Calculated properties

PBE predicts that a free-standing 2D crystal of boron phosphide (BP) (P63/mmc) (2-layer slab) has an ionization potential (IP) of 5.48 eV.
r²SCAN predicts that a slab model of the (001) surface of Rb2CaH4 (ca. 15 Å thick, outermost hydrogen exchanged for bromine) has an electron affinity of 2.05 eV.
revTPSS gives the (001) surface of rutile HfO2 (P42/mnm) (4.8 Å film) an electron affinity of 1.90 eV. Measurements on HfO2 (phase not stated) find an electron affinity of 2.5 eV.
PBEsol predicts that a slab model of the (10-10) surface of silver (Ag) (ca. 7 Å thick, outermost silver exchanged for indium) (remark: doubtful) has a DOS within ~0.2 eV of EF of 0.297 states/eV per atom.
PBE gives the neutral Al vacancy (site 1 of 3) in InAl5 (C2/m) (in the indium-rich limit, using a cell of 36 atoms) (remark: doubtful) a formation enthalpy of 0.30 eV.
PBEsol gives InAlS3 (R32) a cell volume per atom of 19.5 Å3/atom.
HSE06@PBE gives the (111) surface of Li2O (Fm-3m) (5.3 Å film) a theoretical minimum vertical band gap of 4.182 eV.
HSE06@PBE gives the (11-20) facet of ordered Mg0.25Hg0.25Zn0.5S (P3m1) (5.9 Å slab) an ionization potential (IP) of 6.79 eV.
rev-vdW-DF2 gives a free-standing 2D crystal of ordered W0.5Mo0.5O3 (Pmn21) (2-layer slab) a direction-averaged hole mass mh (harmonic mean) of 1.203 m0.
PBE+U predicts that Sr2TiMnO6 (Fm-3m) (remark: not the ground state) has a largest on-site spin moment of 2.712 μB.
PBEsol+D3(BJ) predicts that the neutral Ge vacancy in quartz-type germanium dioxide (periodic cell with 27 atoms) has a theoretical largest spacing between adjacent energy levels near the Fermi level of 1.676 eV and a theoretical energy of the lowest unoccupied state relative to the highest occupied state of 0.359 eV. As measured, undoped GeO2 (hexagonal, quartz type, P3121) has a band gap of 6.6 eV.
PBEsol predicts that RhCo2 (P-3m1) has a cell volume per atom of 11.6 Å3/atom.
RPBE gives the (110) facet of TiSnS4 (Imma) (5.0 Å slab) (remark: doubtful: it includes the strain energy of another functional's geometry) a surface formation energy of 0.10 J m⁻².
r²SCAN gives the (110) facet of RuCuAl (F-43m) (4.0 Å slab) an average nearest-neighbour interatomic distance of 2.422 Å, an extent of the slab's atomic coordinates along the surface normal of 2.862 Å and a closest atom–atom distance of 2.390 Å.
r2SCAN+D3(BJ) predicts that the (001) surface of SrSi2 (P4132) (9.8 Å film) has a surface formation energy of 1.10 J m⁻².
LDA gives the (110) facet of calcium hexaboride (CaB6) (Pm-3m) (14.6 Å slab) a WF of 5.24 eV. In experiments on CaB6 (Pm-3m), the work function is 2.9 eV (thermionic emission).